First-principles data

[DFT-r2SCAN] Ti3C2Si MAX phase: cell parameter a = 3.067 Å, lattice parameter c = 17.68 Å, density = 4.511 g/cm³, ⟨d_NN⟩ = 2.205 Å, shortest bond length from Si to its first coordination sphere = 2.697 Å, longest Si bond length in the first coordination shell = 2.697 Å [measured: a = 3.07, c = 17.67 Å, density = 4.52 g/cm³ (theoretical density from lattice parameters)]
[DFT-r2SCAN] indium manganese vanadium fluoride InMnVF6 [P312, no. 149], -1.2% uniaxial strain along [11-20]: V/N = 16.7 Å^3/atom
[rSCAN] wurtzite CdS, +1% uniaxial strain along [1-100], other dimensions held: hole effective mass m_h* harmonically averaged over directions = 0.411 m0 [measured: unstrained CdS (wurtzite, P63mc): hole mass = 0.8 m_e]
[DFT-r2SCAN] calcium ruthenium niobium oxide Ca2RuNbO6 [C2/m, no. 12]: ⟨d_NN⟩ (Nb site, 6-fold coordination) = 1.981 Å
[HISS] Ba-Al-In compound Ba3Al2In4 [C2/m, no. 12], at 1.5 GPa: calculated band gap E_g = 0.00 eV
[SCAN+rVV10] AgAlSiTe4 [I-4, no. 82], +1.6% uniaxial strain along [001]: V/N = 30.3 Å^3/atom
[EAM (force field)] TaCo2Al [Fm-3m]: V/N = 13.7 Å^3/atom
[vdW-DF2] Pt-Cu-Ga-Zn compound PtCuGaZn [F-43m, no. 216]: near-Fermi-level density of states (DOS, window half-width ≈ 0.2 eV) = 0.279 states/eV per atom, average v_F = 11.35 10⁵ m/s